DFT results

We ran DFT (r2SCAN) on HfTa2C3 in #63 and found that its magnetic moment is 0.00 μB/atom. When ordered AgIn0.5Ga0.5SeS in #5 is calculated with r²SCAN+rVV10, the magnetic moment is 0.00 μB/atom. When Zr7O2N6 in #194 is calculated with DFT (r2SCAN), the magnetic moment is 0.00 μB/atom. We ran DFT (r2SCAN) on Ni13Pd2 in #2 and found that its magnetic moment is 0.68 μB/atom. When NbWC in #129 is calculated with DFT (r2SCAN), the magnetic moment is 0.00 μB/atom. We ran DFT (r2SCAN) on Ho4PtAl in #216 (remark: 4f moments left out) and found that its magnetic moment is 0.00 μB/atom. We ran DFT (PBEsol) on YRu5Al7 in #44 and found that its magnetic moment is 0.00 μB/atom. When La2RuSi3 in #191 is calculated with DFT (r2SCAN), the magnetic moment is 0.00 μB/atom. We ran r²SCAN+rVV10 on olivine-type CaYGaO4 in Pnma and found that its magnetic moment is 0.00 μB/atom. When LiSrAs in #194 is calculated with r²SCAN+rVV10, the magnetic moment is 0.00 μB/atom. We ran DFT (r2SCAN) on Ir10Au22Be15 in #139 and found that its magnetic moment is 0.00 μB/atom. When TaAu2 in #139 is calculated with revTPSS, the magnetic moment is 0.00 μB/atom. We ran DFT (r2SCAN) on witherite (BaCO3) in #62 and found that its magnetic moment is 0.00 μB/atom. When Hf3CoCu5 in #189 is calculated with r²SCAN+rVV10, the magnetic moment is 0.00 μB/atom. We ran r²SCAN+rVV10 on Ba2La8Al2O3Te2 in #139 (remark: the magnetic order is undecided) and found that its magnetic moment is 0.04 μB/atom. We ran DFT (r2SCAN) on NaRh3O6 in #25 (remark: the magnetic order is undecided) and found that its magnetic moment is 0.00 μB/atom.